Simulation summary

LAK on r2SCAN geometries gives an O atom (bonded to 3 In and 1 Zn at 2.06 to 2.22 Å) in a-InZnO (In:Zn = 1:2) (quenched structure 1, no defects) (remark: such values missed their lab check; a learned potential made the glass) a quadrupole coupling C_Q of ¹⁷O of 2.32 MHz.

LAK on r2SCAN geometries gives an O atom (bonded to 1 In, 1 Ga and 2 Zn; 3.87 Å from the defect) at interstitial H (charge +1; as a hydroxyl; nearest metals Ga at 2.5 Å, Ga at 2.5 Å, In at 2.6 Å, Ga at 2.7 Å and In at 3.1 Å) in amorphous In-Ga-Zn oxide (In:Ga:Zn = 2:2:1) (remark: such values missed their lab check; a learned potential made the glass) a quadrupole coupling C_Q of ¹⁷O of 1.75 MHz.

HSE06 on r2SCAN geometries predicts that an O atom (bonded to 2 In and 1 Zn; 3.30 Å from the defect) at an O vacancy holding one H (charge -1; as H on metal; the missing O was bonded to 2 Ga and 1 Zn; nearest metals Zn at 1.5 Å, Ga at 1.7 Å, Ga at 2.1 Å, In at 3.3 Å and In at 3.8 Å) in low-density amorphous InGaZnO4 (5.24 g/cm³) (remark: such values missed their lab check; a learned potential made the glass; metals trap two of the electrons, and in HSE06 such forms are almost never as stable as charge +1) has a quadrupole coupling C_Q of ¹⁷O of 3.73 MHz.

DFT-r2SCAN gives an O atom (bonded to 2 In and 2 Ga; 3.34 Å from the defect) at interstitial H (charge +1; as a hydroxyl; nearest metals Zn at 2.3 Å, Zn at 2.4 Å, In at 2.7 Å, In at 2.8 Å and Ga at 2.9 Å) in amorphous In-Ga-Zn oxide (In:Ga:Zn = 4:2:3) (remark: such values missed their lab check; a learned potential made the glass; the structure isn't a minimum in HSE06; includes a lasting rearrangement of the glass) a quadrupole coupling C_Q of ¹⁷O of -2.05 MHz and a field-gradient asymmetry η of 0.82.

LAK on r2SCAN geometries predicts that an O atom (bonded to 3 In; 3.81 Å from the defect) at interstitial H (charge +1; as a hydroxyl; nearest metals In at 2.7 Å, In at 2.8 Å, In at 3.1 Å, In at 3.2 Å and In at 3.2 Å) in amorphous In2O3 (remark: such values missed their lab check; a learned potential made the glass; includes a lasting rearrangement of the glass) has a quadrupole coupling C_Q of ¹⁷O of 4.99 MHz.

DFT-r2SCAN predicts that an O atom (bonded to 3 In and 1 Ga; 3.73 Å from the defect) at an O vacancy holding one H (charge +1; as H on metal; the missing O was bonded to 3 In and 1 Ga; nearest metals Ga at 2.0 Å, In at 2.3 Å, In at 2.4 Å, In at 2.5 Å and In at 2.9 Å) in amorphous InGaZnO_x (In/Ga/Zn molar ratio 3/1/1) (remark: such values missed their lab check; a learned potential made the glass) has a quadrupole coupling C_Q of ¹⁷O of 1.79 MHz and a field-gradient asymmetry η of 0.25.

HSE06 on r2SCAN geometries predicts that an O atom (bonded to 3 In and 1 Zn; 3.92 Å from the defect) at an O vacancy holding one H (charge +1; as H on metal; the missing O was bonded to 1 In and 3 Zn; nearest metals Zn at 1.9 Å, Zn at 2.0 Å, Zn at 2.2 Å, In at 2.4 Å and Zn at 3.0 Å) in a-InZnO (In:Zn = 1:1) (remark: such values missed their lab check; a learned potential made the glass) has a quadrupole coupling C_Q of ¹⁷O of 2.20 MHz.

r2SCAN with semicore states predicts that an O atom (bonded to 3 Ga at 1.79 to 1.93 Å) in amorphous-phase Ga2O3 (quenched structure 2, no defects) (remark: such values missed their lab check; a learned potential made the glass) has a quadrupole coupling C_Q of ¹⁷O of 4.41 MHz.

LAK on r2SCAN geometries predicts that an O atom (bonded to 1 In and 3 Zn; 3.74 Å from the defect) at an O vacancy holding two H (charge 0; as two H on metals; the missing O was bonded to 1 In and 3 Zn; nearest metals Zn at 1.8 Å, In at 2.1 Å, Zn at 2.1 Å, Zn at 2.6 Å and Zn at 3.5 Å) in amorphous InGaZnO_x (In/Ga/Zn molar ratio 1/1/2) (remark: such values missed their lab check; a learned potential made the glass) has a quadrupole coupling C_Q of ¹⁷O of 2.65 MHz.

LAK on r2SCAN geometries gives an O atom (bonded to 3 In at 2.07 to 2.10 Å) in amorphous InGaZnO_x (In/Ga/Zn molar ratio 4/1/1) (quenched structure 1, no defects) (remark: such values missed their lab check; a learned potential made the glass) a quadrupole coupling C_Q of ¹⁷O of 5.07 MHz.

HSE06 on r2SCAN geometries gives an O atom (bonded to 1 Ga and 2 Zn; 3.25 Å from the defect) at an O vacancy holding one H (charge -1; as H on metal; the missing O was bonded to 1 Ga and 2 Zn; nearest metals Ga at 1.9 Å, Zn at 2.0 Å, Zn at 2.5 Å, Zn at 3.5 Å and Zn at 3.6 Å) in amorphous InGaZnO_x (In/Ga/Zn molar ratio 1/1/4) (remark: such values missed their lab check; a learned potential made the glass; metals trap two of the electrons, and in HSE06 such forms are almost never as stable as charge +1; includes a lasting rearrangement of the glass) a quadrupole coupling C_Q of ¹⁷O of 5.50 MHz.

LAK on r2SCAN geometries predicts that an O atom (bonded to 3 In and 1 Ga; 2.86 Å from the defect) at an O vacancy holding one H (charge +1; as H on metal; the missing O was bonded to 4 In; nearest metals In at 2.0 Å, In at 2.3 Å, In at 2.6 Å, In at 2.7 Å and Ga at 3.4 Å) in amorphous InGaZnO_x (In/Ga/Zn molar ratio 10/1/1) (remark: such values missed their lab check; a learned potential made the glass) has a quadrupole coupling C_Q of ¹⁷O of 1.14 MHz.